DFT results

DFT (r2SCAN) gives an In atom (bonded to 5 O and 1 H; to 5 O without the defect; 2.08 Å from the defect) at an O vacancy holding one H (charge +1; as H on metal; the missing O was bonded to 3 In and 1 Zn; nearest metals Zn at 1.8 Å, In at 2.1 Å, In at 2.3 Å, In at 2.6 Å and In at 3.4 Å) in amorphous ternary oxide containing indium and zinc in a mole ratio of 2 to 1 (remark: not checked against measurements; a learned potential made the glass; without the cell's charged background, about 0.2 eV higher per unit of positive charge; with the core hole its sign may differ) an initial-state contribution to the In 1s binding energy shift from the average over In atoms in the defect-free film of 0.12 eV and a change in the atom's initial-state In 1s binding energy on introducing the defect of 0.19 eV.